DFT results

HfTa2C3 (space group #71) by GGA-PBE → N(E) within ~0.4 eV of E_F 0.280 states/eV per atom, directionally averaged bare plasma frequency 6.573 eV, ρ_0λ averaged over transport directions 9.623 10⁻¹⁶ Ω m², energy of mixing ΔE_mix (reference states: TaC and HfC, both in space group Fm-3m) -29.87 meV/atom
TiSnSe4 (space group #164), neutral Ti-site vacancy, periodic cell with 24 atoms by rev-vdW-DF2 → N(E) within ~0.4 eV of E_F 0.322 states/eV per atom
W2Co2BP (space group #31) by DFT-LDA → N(E) within ~0.4 eV of E_F 0.618 states/eV per atom
TaNi2 (space group I4/mmm), Ti substituting for Ta, 20% Ti by GGA-PBEsol → N(E) within ~0.4 eV of E_F 0.485 states/eV per atom
PdCoIr2Si8 (space group #65), Pt incorporated on the Ir sublattice, 1 out of 4 by DFT-LDA → N(E) within ~0.4 eV of E_F 0.234 states/eV per atom
Sn2Si3C4Ge (space group #156) by r²SCAN → N(E) within ~0.4 eV of E_F 0.079 states/eV per atom
Ta2Nb4CN2 (space group C2) by WC → N(E) within ~0.4 eV of E_F 0.363 states/eV per atom
LuPtSn (space group #189) by r²SCAN → N(E) within ~0.4 eV of E_F 0.311 states/eV per atom
B2 RuAl (space group #221) by GGA-PBEsol → N(E) within ~0.4 eV of E_F 0.713 states/eV per atom
Mg2SnCdSe4 (space group #123), In incorporated on the Cd sublattice, 1 out of 4 by DFT-LDA → N(E) within ~0.4 eV of E_F 0.105 states/eV per atom
ZrTaC2 (space group #123) by GGA-PBEsol (remark: doubtful) → N(E) within ~0.4 eV of E_F 0.285 states/eV per atom, energy of mixing ΔE_mix (reference states: ZrC and TaC, both in space group Fm-3m) -5.377 meV/atom
NbSiAs (space group #129) by SCAN → N(E) within ~0.4 eV of E_F 0.216 states/eV per atom
TaMoS2Se2 (space group #187), P incorporated on the S sublattice, 1 out of 8 by PBE+D3(BJ) → N(E) within ~0.4 eV of E_F 0.414 states/eV per atom
PdNi2 (space group I4/mmm), Zn substituting for Ni, 1 in 18 by r²SCAN → N(E) within ~0.4 eV of E_F 1.042 states/eV per atom, DOS spin polarization near E_F -66.88 %, total spin moment per cell 14.85 Bohr magnetons, max. atomic spin moment m_s 0.838 Bohr magnetons
NbWS2Se2 (space group P-6m2) by GFN1-xTB (tight binding) → N(E) within ~0.4 eV of E_F 0.584 states/eV per atom
Pd (space group Fm-3m), Cu substituting for Pd, 1 in 27 by LDA (VWN) (remark: doubtful) → N(E) within ~0.4 eV of E_F 1.487 states/eV per atom
LaPd2Sb2 (space group #129), Pb incorporated on the Sb sublattice (4-fold site), with 25% lead by GGA-PBEsol → N(E) within ~0.4 eV of E_F 0.453 states/eV per atom
PaIr3 (space group #123), Ni incorporated on the Ir sublattice (site 2 of 2), +2.4% (001) epitaxial strain, dopant fraction 1/24 by r²SCAN → N(E) within ~0.4 eV of E_F 0.541 states/eV per atom
D022 ZrAl3 by GGA-PBEsol → N(E) within ~0.4 eV of E_F 0.359 states/eV per atom
HfWO4 (space group Cmmm), Sn substituting for W, 1 in 4 by r²SCAN (remark: doubtful) → N(E) within ~0.4 eV of E_F 0.412 states/eV per atom
Zr3CN2 (space group #182) by GGA-PBE → N(E) within ~0.4 eV of E_F 0.307 states/eV per atom
TiNbMn4 (space group P63mc) by DFT-LDA → N(E) within ~0.4 eV of E_F 1.380 states/eV per atom
Mo3Si5C8 (space group P3m1) by BLYP → N(E) within ~0.4 eV of E_F 0.409 states/eV per atom
SrCu2Sb2 (space group #129) by GGA-PBEsol → N(E) within ~0.4 eV of E_F 0.271 states/eV per atom
NbW2MoSe8 (space group #187) by GFN1-xTB (tight binding) → N(E) within ~0.4 eV of E_F 0.298 states/eV per atom
PtNiAl3 (space group Cm), neutral N interstitial, under -0.5% of biaxial strain in the (11-20) plane, 30-atom cell by GGA-PBEsol → N(E) within ~0.4 eV of E_F 0.252 states/eV per atom
nickeline (NiAs) (space group #194) by GGA-PBE → N(E) within ~0.4 eV of E_F 0.570 states/eV per atom
ordered Ta0.5Nb0.5N (space group #187), neutral N-site vacancy, periodic cell with 36 atoms by GGA-PBE → N(E) within ~0.4 eV of E_F 0.265 states/eV per atom
LiRhB2 (space group #187) by r²SCAN (remark: doubtful: the average over energy may be far from the value at the Fermi level itself, and can even change the other way) → N(E) within ~0.4 eV of E_F 0.356 states/eV per atom
Ru2CoNi (space group #47), Fe incorporated on the Ru sublattice, with 12.5% iron by GGA-PBEsol → N(E) within ~0.4 eV of E_F 1.316 states/eV per atom, DOS spin polarization near E_F -5.75 %, total spin moment per cell 7.607 Bohr magnetons, max. atomic spin moment m_s 2.458 Bohr magnetons
HfTiSiGe (space group #6), As incorporated on the Ge sublattice (9-fold site), with 12.5% arsenic by GGA-PBEsol → N(E) within ~0.4 eV of E_F 0.364 states/eV per atom
Ta3W4 (space group #146) by r²SCAN+D3(BJ) → N(E) within ~0.4 eV of E_F 0.567 states/eV per atom